Computed values

aqueous [RuOF5]⁻ (octahedral, singlet) was studied in ωB97M-V/SMD//B3LYP-D4 with no outer waters (remark: a closed shell was kept, though an open one is lower), where its intrinsic atomic orbital (IAO) charge of the Ru atom equals 2.10 e, its mean q_IAO per F ligand equals -0.58 e and its q_IAO(O_oxo) equals -0.19 e.
[RuF2(OH)(H2O)3] in aqueous solution (octahedral, one unpaired electron) was studied in ωB97M-V/SMD//B3LYP-D4 with no outer waters, where its intrinsic atomic orbital (IAO) charge of the Ru atom equals 1.41 e, its mean q_IAO per F ligand equals -0.71 e, its average IAO charge per water ligand equals 0.18 e, its IAO fragment charge of the hydroxido ligand equals -0.53 e, its most positive IAO partial charge among the hydrogen atoms equals 0.439 e and its Nα − Nβ on Ru equals 0.86.
[Ru(NH3)(OH)4(H2O)] in aqueous solution (oct., spin mult. 3) was studied in ωB97M-V/SMD//B3LYP-D4 with no outer waters, where its intrinsic atomic orbital (IAO) charge of the Ru atom equals 1.64 e, its intrinsic atomic orbital charge on the ammonia ligand equals 0.26 e, its average intrinsic atomic orbital (IAO) charge per OH ligand equals -0.52 e, its net charge of the inner-sphere water molecule in the intrinsic atomic orbital basis equals 0.17 e, its most positive IAO partial charge among the hydrogen atoms equals 0.440 e and its Nα − Nβ on Ru equals 1.64.
Within ωB97M-V/SMD//B3LYP-D4 with no outer waters, aqueous [Ru(C6H5N3)(H2O)5]³⁺ (octahedral, doublet, ligand bound by 1 ring N, protonated at ring N; ligand, in any protonation state: benzotriazole) is found to have an intrinsic atomic orbital (IAO) charge of the Ru atom of 1.40 e, an intrinsic atomic orbital charge on the benzotriazole ligand of 0.38 e, an average IAO charge per water ligand of 0.24 e, a most positive IAO partial charge among the hydrogen atoms of 0.458 e and a Nα − Nβ on Ru of 0.92.
[Ru(NH3)5(H2O)]³⁺ in aqueous solution (octahedral, one unpaired electron) was studied in ωB97M-V/SMD//B3LYP-D4 with no outer waters, where its intrinsic atomic orbital (IAO) charge of the Ru atom equals 1.26 e, its average intrinsic atomic orbital (IAO) charge per ammonia ligand equals 0.30 e, its net charge of the inner-sphere water molecule in the intrinsic atomic orbital basis equals 0.23 e, its most positive IAO partial charge among the hydrogen atoms equals 0.453 e and its Nα − Nβ on Ru equals 1.01.
Within ωB97M-V/SMD//B3LYP-D4 with no outer waters, aqueous [Ru(C5H8NO4)(OH)(H2O)3]⁺ (octahedral, doublet, ligand bound by 1 amine N and 1 carboxyl O, protonated at carboxyl O; ligand, in any protonation state: L-glutamate) is found to have an intrinsic atomic orbital (IAO) charge of the Ru atom of 1.29 e, an intrinsic atomic orbital charge on the L-glutamate ligand of -0.26 e, an average IAO charge per water ligand of 0.15 e, an IAO fragment charge of the hydroxido ligand of -0.49 e, a most positive IAO partial charge among the hydrogen atoms of 0.446 e and a Nα − Nβ on Ru of 0.87.
Within ωB97M-V/SMD//B3LYP-D4 with no outer waters, [Ru(C6H5O7)(H2O)3] in aqueous solution (octahedral, doublet, ligand bound by 1 alcohol O and 2 carboxyl O, protonated at carboxyl O; ligand, in any protonation state: citrate) is found to have an intrinsic atomic orbital (IAO) charge of the Ru atom of 1.30 e, an intrinsic atomic orbital charge on the citrate ligand of -1.85 e, an average IAO charge per water ligand of 0.18 e, a most positive IAO partial charge among the hydrogen atoms of 0.444 e and a Nα − Nβ on Ru of 0.86.
Within ωB97M-V/SMD//B3LYP-D4 with no outer waters, the monocation [RuF(OH)(H2O)4]⁺ in water solution (octahedral, one unpaired electron) is found to have an intrinsic atomic orbital (IAO) charge of the Ru atom of 1.39 e, an IAO partial charge on coordinated F of -0.67 e, an average IAO charge per water ligand of 0.19 e, an IAO fragment charge of the hydroxido ligand of -0.49 e, a most positive IAO partial charge among the hydrogen atoms of 0.446 e and a Nα − Nβ on Ru of 0.86.
[RuO4(OH)]- (solvent: water) (distorted trigonal bipyramidal, singlet) was studied in ωB97M-V/SMD//B3LYP-D4 with no outer waters, where its intrinsic atomic orbital (IAO) charge of the Ru atom equals 2.05 e, its average oxo ligand charge (IAO) equals -0.57 e, its IAO fragment charge of the hydroxido ligand equals -0.76 e and its most positive IAO partial charge among the hydrogen atoms equals 0.352 e.
[RuF4(OH)2]2- (solvent: water) (oct., spin mult. 3) was studied in ωB97M-V/SMD//B3LYP-D4 with no outer waters, where its intrinsic atomic orbital (IAO) charge of the Ru atom equals 1.81 e, its mean q_IAO per F ligand equals -0.69 e, its average intrinsic atomic orbital (IAO) charge per OH ligand equals -0.53 e, its most positive IAO partial charge among the hydrogen atoms equals 0.378 e and its Nα − Nβ on Ru equals 1.66.
the monocation [Ru(HO2)2(H2O)4]⁺ in water solution (octahedral, doublet, ligand bound by 2 O, protonated at O ×2; ligand, in any protonation state: peroxide) was studied in ωB97M-V/SMD//B3LYP-D4 with no outer waters, where its intrinsic atomic orbital (IAO) charge of the Ru atom equals 1.29 e, its average charge of one HO2 ligand from intrinsic atomic orbital analysis equals -0.47 e, its average IAO charge per water ligand equals 0.17 e, its most positive IAO partial charge among the hydrogen atoms equals 0.442 e and its Nα − Nβ on Ru equals 0.83.
[Ru(C2H3N3)(H2O)5]³⁺ in aqueous solution (octahedral, doublet, ligand bound by 1 ring N, protonated at ring N; ligand, in any protonation state: 1,2,3-triazole) was studied in ωB97M-V/SMD//B3LYP-D4 with no outer waters, where its intrinsic atomic orbital (IAO) charge of the Ru atom equals 1.40 e, its intrinsic atomic orbital charge on the 1,2,3-triazole ligand equals 0.38 e, its average IAO charge per water ligand equals 0.24 e, its most positive IAO partial charge among the hydrogen atoms equals 0.460 e and its Nα − Nβ on Ru equals 0.92.